Task: estimate the r2SCAN result for Hf on Al's site next to Y on Al's site in alpha-Al2O3 (space group R-3c) (charge -1) (remark: such values missed their lab check, which had only other elements).
Answer: initial-state Al 2p binding-energy shift from the perfect crystal (one atom 2.3 Å from the defect's centre) -1.00 eV, initial-state Al 2p binding-energy shift from the perfect crystal (one atom 2.4 Å from the defect's centre) -0.30 eV and initial-state Al 2p binding-energy shift from the perfect crystal (one atom 2.6 Å from the defect's centre) -0.40 eV

Task: estimate the G0W0@ωB97X-D3(BJ)//ωB97X-D3(BJ) result for gaseous W(CO)4(PF3) (name: tetracarbonyl(trifluorophosphine)tungsten) (remark: not checked against measurements).
Answer: binding energy of occupied level 13 (counted from the highest, with levels of like energy grouped) 17.4 eV, binding energy of occupied level 14 (counted from the highest, with levels of like energy grouped) 18.4 eV, binding energy of occupied level 15 (counted from the highest, with levels of like energy grouped) 18.5 eV, binding energy of occupied level 16 (counted from the highest, with levels of like energy grouped) 19.1 eV, binding energy of occupied level 17 (counted from the highest, with levels of like energy grouped) 19.3 eV and binding energy of occupied level 18 (counted from the highest, with levels of like energy grouped) 19.4 eV

Task: estimate the r2SCAN+rVV10 result for the reaction Pt(MeCp)Me3 → Pt(MeCp)Me2* + Me* (dissociative adsorption) on Pt(111) clean surface (surface cell area 1.07 nm²) (remark: not checked against measurements; its electronic state is in doubt).
Answer: reaction energy (from the separated reactants to the product) -2.65 eV

Task: estimate the HSE06 on r2SCAN geometries result for an H atom (neighbours Zn at 1.67 Å (which has 3 O), In at 1.94 Å (5 O); nearest O at 2.49 and 2.62 Å; H at 2.30 Å) at an O vacancy holding two H (charge 0; as two H on metals; the missing O was bonded to 3 In and 1 Zn; nearest metals In at 2.1 Å, In at 2.1 Å, Zn at 2.3 Å, In at 2.5 Å and Zn at 2.9 Å) in amorphous In-Ga-Zn-O (In:Ga:Zn = 3:1:1) (remark: such values missed their lab check, which had only other elements; a learned potential made the glass).
Answer: quadrupole coupling C_Q of ²H 0.071 MHz and field-gradient asymmetry η 0.14

Q: What does r2SCAN molecular dynamics give for the recoil ejection of InF from the surface of F-for-OH exchanged (3.4 nm⁻²) reconstructed amorphous InGaZnO4 with OH (simulated at 0 K in a 1.16 nm² cell, one trajectory: InF (4 In-O and 1 In-F bonds to the surface, In 1.99 Å below the highest atom) kicked as a whole along the outward normal with 8.959 eV, the departing fragment being the kicked atoms plus any ligands held on them, less any that have broken away) (remark: may be off, as the trajectory didn't conserve energy well; a learned potential made the glass)?
A: The magnetic moment within the departing fragment's atomic spheres (at 193.3 fs) is 0.00 μB, the magnetic moment within the departing fragment's atomic spheres (at 269.8 fs) is 0.00 μB, the magnetic moment within the departing fragment's atomic spheres (at 335.8 fs) is 0.00 μB, the magnetic moment within the departing fragment's atomic spheres (at 421.3 fs) is 0.00 μB and the magnetic moment within the departing fragment's atomic spheres (at 497.8 fs) is 0.00 μB.

Task: estimate the LAK on r2SCAN geometries result for a Zn atom (bonded to 5 O; to 4 O without the defect; 2.46 Å from the defect) at an O vacancy (charge +2; the missing O was bonded to 2 Ga and 1 Zn; nearest metals Ga at 2.0 Å, Ga at 2.3 Å, Zn at 2.5 Å, Ga at 3.1 Å and Ga at 3.4 Å) in a-GaZnO (Ga:Zn = 2:1) (remark: such values missed their lab check; a learned potential made the glass; includes a lasting rearrangement of the glass).
Answer: quadrupole coupling C_Q of ⁶⁷Zn -25.4 MHz

Task: estimate the r2SCAN+rVV10//rev-vdW-DF2 result for the reaction Rh(Cp)* + H* → Rh* + CpH* on Rh(100) (remark: the same calculation in rev-vdW-DF2 missed its lab check; only an estimate, as no saddle converged).
Answer: activation barrier from the separately adsorbed reactants 1.53 eV

Q: What does r2SCAN give for interstitial hydrogen close to the interface of SiO2 with the (001) face of silicon (model 2) (1.1 Å from interface 1 into the Si, q = +1: bonded to 2 Si, q = -1: bonded to 1 Si) (remark: one site in one model; includes a wider rearrangement of the stack; its depth differs with its charge; the same calculation in HSE06 missed its lab check)?
A: The effective correlation energy U (charge 0) is -0.03 eV.

Task: estimate the r2SCAN result for diffusion of In-site Y via In vacancies in indium phosphide (InP) (path: the lowest for long-range travel, charge -3) (remark: a rival form or path lies close; this method missed its lab check).
Answer: lowest principal value of the saddle's elastic dipole less the ground state's orientation average (positive if it expands the crystal) -6.0 eV, middle principal value of the saddle's elastic dipole less the ground state's orientation average (positive if it expands the crystal) 0.9 eV and highest principal value of the saddle's elastic dipole less the ground state's orientation average (positive if it expands the crystal) 3.4 eV

Task: estimate the one-shot HSE06 on r2SCAN+rVV10 orbitals and geometries result for a free-standing (010) film of 6 cation layers cut from polar orthorhombic (Pca21) ZrO2 (polar axis c, 2×1 cell, bare, doped with 2 Al for Zr and 1 O vacancy per 54 Å² cell, dopants in the outermost cation layer) (remark: the same calculation in r2SCAN+rVV10 missed its lab check; the doped film is only metastable with the dopants in the middle; includes a rearrangement of a face with the dopants in the middle).
Answer: segregation energy from the film's middle (negative if favorable) -0.443 eV per Al

Q: What does r2SCAN+rVV10 give for a top Si atom (originally bonded to 4 O) carrying 4 OCH3 (the surface has 4 H on its O atoms) on amorphous SiO2 with a free OH coverage of 1.4 per nm² (surface unit cell of 1.45 nm²) (remark: a state may be metastable; another Si also takes a fifth neighbour, which the equation doesn't show; one patch of a glass that a learned potential made; the site is in a strained three-membered ring; the surface is metastable, as it has a lower form)?
A: The outward displacement of the Si atom is 1.52 Å.

Q: What does ωB97M-V/SMD//B3LYP-D4 give for the first transition state in the aqueous cleavage of the Si-Si bond of SiH2(NH2)-SiH3 (a cluster model of silicon-rich nitride) by HF2⁻ (3 further explicit waters, etchant at 1 mol/L, associative path; at this point: Si-F forms)?
A: The Si-Si Wiberg bond order (bond to the leaving group) is 0.99, the intrinsic atomic orbital charge on the central Si is 0.74 e, the intrinsic atomic orbital charge on the leaving Si is 0.42 e and the Si-F Wiberg bond order (forming bond) is 0.04.

Task: estimate the RPBE//rev-vdW-DF2 result for MoF6* dissociation into MoF5* and F* on the Si-terminated (112) surface of tetragonal MoSi2 with 7.3 preadsorbed H atoms per nm² (1.24 nm² surface supercell) (remark: the layer rearranges into a higher form than its reference, and a lower one may exist; a ligand has nearly left the adsorbed molecule; the surface itself rearranges; the saddle is mainly another motion than the bond's breaking).
Answer: activation barrier from the adsorbed reactant 0.47 eV

Q: What does r2SCAN+rVV10 give for the reaction Br(g) → Br(surface) on 4H polytype SiC(11-20), adsorbed Br coverage 1.9 nm⁻² on the initially clean surface (surface unit cell of 1.07 nm²) (remark: this method missed its lab check on metals)?
A: The mean reaction energy (from zero up to this coverage) is -3.12 eV.

Task: estimate the PBEsol ΔSCF on r2SCAN+rVV10 geometries result for an F atom (bonded to Hf of the surface) of intact adsorbed SF4 on monoclinic HfO2(-111) hydroxylated to 2.3 bridged and 2.3 terminal OH groups/nm² (at a coverage of 0.76/nm²) (remark: its lab check passed, but had no case like this; partly dissociated, with a bond stretched by over 18%; at best metastable, as a reacted form is lower).
Answer: core-level F 1s binding energy (from the vacuum level of the adsorbate-free surface, calibrated to one measured line) 689.46 eV

Q: What does RPBE//rev-vdW-DF2 give for Cl abstraction from adsorbed SiCl3OC(CH3)(CHC(CH3)(O)), giving SiCl2OC(CH3)(CHC(CH3)(O))* + Cl*, on Co/Si-terminated CoSi2(110) (remark: a lower, chelated state may have been missed; DFT didn't follow the whole path; the reactant is unbound in this method, so this means little)?
A: The activation barrier from the adsorbed reactant is 0.75 eV.

Task: estimate the HSE06 result for Hg on a lattice site in germanium (Ge) (at the measured lattice, charge 0, spin 1, about C3v symmetry, nucleus: Ge with 4 Ge at 2.44 to 2.46 Å, 4.01 Å from the atom with the most spin, mean of 6 alike) (remark: the ground state is unsure; probably depends on the cell's size; sensitive to the k-mesh).
Answer: net spin on the atom (in its Voronoi cell) 0.037 electrons, net s spin on the atom (in its PAW sphere) 0.001 electrons, net p spin on the atom (in its PAW sphere) 0.020 electrons and net d spin on the atom (in its PAW sphere) 0.003 electrons

Q: What does HSE06 give for charge-compensated Al/Gd co-doped polar orthorhombic Hf0.5Zr0.5O2 (Pca2_1) with Al on 3.12% and Gd on 3.12% of cation sites and vacancies on 1.56% of O sites (zero external stress, random alloy modelled by one Hf15Zr15AlGdO63 SQS) (remark: not checked against measurements; 4f levels left out)?
A: The calculated band gap (counting any defect levels) is 5.4 eV.

Q: What does rev-vdW-DF2 give for solid La2(OtBu)2(C5H5)4 (hypothetical molecular crystal, P21/c, primitive cell containing 2 f.u., structure prototype: the Er analog)?
A: The mean La-O bond length is 2.398 Å, the mean La-C bond length is 2.846 Å, the mean bridged La-La distance is 3.777 Å, the shortest intermolecular C-H contact is 2.67 Å, the shortest intermolecular C-C contact is 3.30 Å and the shortest intermolecular H-H contact is 2.25 Å.

Q: What does HSE06 on r2SCAN+rVV10 geometries give for Zn/Sn co-doped zinc-blende AlN (25% Zn and 25% Sn, as fractions of cation sites) (zero external stress, random alloy modelled by one Al24Zn12Sn12N48 SQS) (remark: not checked against measurements)?
A: The energy relative to the wurtzite phase is 9.3 meV per formula unit.

Q: What does r2SCAN+rVV10 give for Bi_2/CH3–Si(111) (one CH3 on each top-layer Si atom) (putative global minimum, unreacted with the surface) (remark: this method missed its lab check)?
A: The binding energy per atom against isolated adatoms (positive if bound) is 1.10 eV, the energy to detach one atom as an isolated adatom is 2.19 eV and the binding energy per atom against free atoms (positive if bound) is 1.26 eV.

Task: estimate the r2SCAN+rVV10 result for a neutral Ga atom on Si's site in (11-20)-oriented 4H-SiC with its surface capped by H atoms (1.07 nm² surface cell) (remark: its k-points omit Γ, so the gap may be too wide).
Answer: highest occupied level of the slab (with Ga in the third atomic layer, relative to vacuum) -5.46 eV, lowest unoccupied level of the slab (with Ga in the third atomic layer, relative to vacuum) -5.31 eV, highest occupied level of the slab (with Ga in the fourth atomic layer, relative to vacuum) -5.38 eV and lowest unoccupied level of the slab (with Ga in the fourth atomic layer, relative to vacuum) -5.24 eV

Q: What does rev-vdW-DF2 give for one Rh atom filling a monovacancy 4.6 Å beneath the Nb(110) surface (remark: this method missed its lab check on pure metals)?
A: The substitution energy (Rh taken from solid Rh, Nb returned to solid Nb) is -1.35 eV.

Q: What does r2SCAN ΔSCF give for a pair made of C on the O site and C on the O site in monoclinic zirconia (charge 0, on the O site with 4 Zr at 2.15 to 2.27 Å and the O site with 3 Zr at 2.05 to 2.16 Å, atom: C with 1 C at 1.37 Å and 3 Zr at 2.19 to 2.42 Å, part of the defect) (remark: such values missed their lab check; less sure, as charge may have moved towards the hole)?
A: The core-level C 1s binding-energy shift (relative to interstitial C at charge +4) is -9.10 eV and the final-state (screening) part of the C 1s shift (relative to interstitial C at charge +4) is -1.36 eV.